We ran HSE06 hybrid DFT on the (0001) La3Co3Bi surface in P6_3/m (film 10.6 angstroms in thickness) (remark: doubtful: it includes the strain energy of another functional's geometry) and found that its surface energy σ is 1.13 J/m2.